Simulation summary

HSE06 hybrid DFT predicts that Cr2TaNbC4 (space group Imma) (Imma order with 46% unlike pairs) (remark: doubtful: it includes the strain energy of another functional's geometry) has an energy difference ΔE with respect to the P2/m ordered configuration of 19.53 meV per atom.

SOGGA predicts that orthorhombic Bi2NaLiTe4 (space group #74) (Imma site ordering, fraction of unlike pairs = 46%) (remark: doubtful: it includes the strain energy of another functional's geometry) has an energy difference ΔE with respect to the P2/m ordered configuration of 0.008 meV per atom.

DFT-LDA gives orthorhombic YCd2SrTe4 (space group #74) (Imma site ordering, fraction of unlike pairs = 62%) (remark: doubtful: it includes the strain energy of another functional's geometry) an energy difference ΔE with respect to the P2/m ordered configuration of -20.80 meV per atom.

r2SCAN meta-GGA gives orthorhombic Sn2PbCaTe4 (space group #74) (Imma site ordering, fraction of unlike pairs = 46%) an energy difference ΔE with respect to the P2/m ordered configuration of 0.020 meV per atom.

DFT (PBEsol) predicts that monoclinic AlSc3N4 (space group #12) has an energy difference ΔE with respect to the P2/m ordered configuration of -8.443 meV per atom.

PET-MAD-S 1.6 (machine-learned potential) gives monoclinic SbTeSe4 (space group #5) (remark: doubtful: it includes the strain energy of another functional's geometry) an energy difference ΔE with respect to the P2/m ordered configuration of 0.123 meV per atom.

SOGGA gives TiV2CrN4 (space group Cmmm) (remark: doubtful: it includes the strain energy of another functional's geometry) an energy difference ΔE with respect to the P2/m ordered configuration of 8.791 meV per atom.

DFT-LDA predicts that orthorhombic ZrHfCd2N4 (space group #74) (Imma site ordering, fraction of unlike pairs = 46%) (remark: doubtful: it includes the strain energy of another functional's geometry) has an energy difference ΔE with respect to the P2/m ordered configuration of 4.867 meV per atom.

DFT (PBEsol) gives triclinic Sr4PSbICl (space group #2) (P-1 configuration) an energy difference ΔE with respect to the P2/m ordered configuration of -4.680 meV per atom.

rVV10 predicts that monoclinic InSbSe4 (space group #13) (remark: doubtful: the cells may differ in a second way, such as a distortion that only some of them made, so their differences needn't come from the stated change) has an energy difference ΔE with respect to the P2/m ordered configuration of -11.99 meV per atom.

BEEF-vdW gives triclinic AuY4AsSe2 (space group #2) (remark: doubtful: it includes the strain energy of another functional's geometry) an energy difference ΔE with respect to the P2/m ordered configuration of -7.960 meV per atom.

SOGGA predicts that orthorhombic HgSn2PbTe4 (space group #74) (Imma site ordering, fraction of unlike pairs = 62%) (remark: doubtful: it includes the strain energy of another functional's geometry) has an energy difference ΔE with respect to the P2/m ordered configuration of 2.426 meV per atom.

HSE06 hybrid DFT gives orthorhombic Sn2CdPbSe4 (space group #65) (remark: doubtful: it includes the strain energy of another functional's geometry) an energy difference ΔE with respect to the P2/m ordered configuration of -17.72 meV per atom.

MS-PBEl predicts that orthorhombic Y4SiGeTe2 (space group #74) (Imma site ordering, fraction of unlike pairs = 62%) (remark: doubtful: it includes the strain energy of another functional's geometry) has an energy difference ΔE with respect to the P2/m ordered configuration of 48.57 meV per atom.

MACE-MPA-0 (machine-learned potential) predicts that orthorhombic Sc4AsTeSeS (space group #74) (Imma site ordering, fraction of unlike pairs = 50%) has an energy difference ΔE with respect to the P2/m ordered configuration of -1.304 meV per atom.

PBEsol+D3(BJ) predicts that rhombohedral Ga2SeS (space group #160) (R3m site ordering, fraction of unlike pairs = 33%) (remark: doubtful: it includes the strain energy of another functional's geometry) has an energy difference ΔE with respect to the P2/m ordered configuration of 6.239 meV per atom.

SOGGA predicts that La4GePTe2 (space group Imma) (Imma order with 62% unlike pairs) (remark: doubtful: it includes the strain energy of another functional's geometry) has an energy difference ΔE with respect to the P2/m ordered configuration of 21.55 meV per atom.

optB88-vdW gives monoclinic ZrHfB (space group #12) (remark: doubtful: it includes the strain energy of another functional's geometry) an energy difference ΔE with respect to the P2/m ordered configuration of -6.146 meV per atom.

DFT-LDA predicts that monoclinic PtZrS4 (space group #13) (remark: doubtful: it includes the strain energy of another functional's geometry) has an energy difference ΔE with respect to the P2/m ordered configuration of -13.41 meV per atom.

DFT (PBEsol) predicts that orthorhombic CaSrBa2S4 (space group #65) has an energy difference ΔE with respect to the P2/m ordered configuration of 38.70 meV per atom.

DFT (PBEsol) gives Rb4AuI2Cl (space group P-1) an energy difference ΔE with respect to the P2/m ordered configuration of 7.781 meV per atom.

DFT-LDA gives monoclinic Pt2SnZrSe8 (space group #6) (remark: doubtful: it includes the strain energy of another functional's geometry) an energy difference ΔE with respect to the P2/m ordered configuration of -25.48 meV per atom.

PET-OMat-S+D3(BJ) (machine-learned potential) predicts that Ca2LaInS4 (space group Cmmm) has an energy difference ΔE with respect to the P2/m ordered configuration of -8.093 meV per atom.

DFT-LDA gives orthorhombic InSn2AgTe4 (space group #74) (Imma site ordering, fraction of unlike pairs = 62%) (remark: doubtful: it includes the strain energy of another functional's geometry) an energy difference ΔE with respect to the P2/m ordered configuration of 31.97 meV per atom.